Simulation summary

NaLi5S6 (#38) was studied in PBE (remark: doubtful: it includes the strain energy of another functional's geometry), where its formation energy per atom equals -0.88 eV per atom.
The (10-10) surface of hcp Cd (P63/mmc) (10.2 Å film) was studied in PBEsol, where its mean density of states in a window of roughly ±0.4 eV centred on EF equals 0.346 states/eV per atom.